We ran PET-OMAD-S (machine-learned potential) on Nb3TiC2Sn2 (space group #156) and found that its elastic constant C44 is 95.85 GPa, its Poisson's ratio (Hill average) is 0.278, its longitudinal speed of sound in a polycrystal is 5.630 km/s, its transverse speed of sound in a polycrystal is 3.122 km/s and its elastic Debye temperature is 417.3 K.